trigonal erbium(III) hydride, conduction electrons
functional: HSE06
thermoelectric power at 300 K and a carrier density of 1e+18 cm⁻³: -282 μV/K
thermoelectric power at 300 K and a carrier density of 1e+19 cm⁻³: -185 μV/K
thermoelectric power at 300 K and a carrier density of 1e+20 cm⁻³: -56 μV/K

monoclinic CoGeS (space group P2_1/c), conduction electrons
functional: r2SCAN + SOC
remark: The undoped crystal's own electrons and holes change the coefficient by 10 μV/K or more up to 10¹⁹ per cm³ at 300 K, up to 10²⁰ at 600 K and up to 10²¹ at 900 K, and the second set's often at heavier doping and lower temperature too. Those values, of which some even have their sign reversed, hang on the gap, and on giving electrons and holes the same relaxation time. r2SCAN usually makes a gap too narrow. HSE06 gives these bands a gap of 0.39 eV
thermoelectric power at 300 K and a carrier density of 1e+18 cm⁻³: 129 μV/K
thermoelectric power at 300 K and a carrier density of 1e+19 cm⁻³: -410 μV/K
thermoelectric power at 300 K and a carrier density of 1e+20 cm⁻³: -305 μV/K
thermoelectric power at 300 K and a carrier density of 1e+21 cm⁻³: -126 μV/K